Task: estimate the DFT (LDA) result for SnC2N2Se2 (P-1) (remark: doubtful: it includes the strain energy of another functional's geometry).
Answer: formation enthalpy 0.35 eV per atom

Task: estimate the r2SCAN+rVV10 result for Sn2SBr2 (R-3m).
Answer: hole effective mass (harmonic mean over directions) 0.355 mₑ, VRH shear modulus G 11.93 GPa, Young's modulus (Voigt–Reuss–Hill average) 30.78 GPa, single-crystal elastic constant C11 51.14 GPa and single-crystal elastic constant C12 17.16 GPa

Task: estimate the DFT (r2SCAN) result for CrTl (No. 227).
Answer: net magnetic moment μ 0.00 Bohr magnetons per atom

Q: What does SevenNet-l3i5 (machine-learned potential) give for SrPd2GeP (I4mm)?
A: The bulk modulus B is 82 GPa.

Task: estimate the BEEF-vdW result for V₂Ir (No. 227).
Answer: formation enthalpy -0.30 eV per atom

Task: estimate the DFT (r2SCAN) result for ordered Hf₁.₅Ti₀.₅CS (No. 164) (+1.2% (0001) biaxial strain).
Answer: out-of-plane strain normal to (0001) -0.707 %

Task: estimate the DFT-PBEsol result for NaScTa₂O₆ (No. 225).
Answer: electronic density of states near the Fermi level (within about 0.2 eV) 0.534 states/eV per atom

Q: What does DFT (r2SCAN) give for Ga₂AlB₂As₅ (No. 44)?
A: The formation enthalpy is -0.21 eV per atom.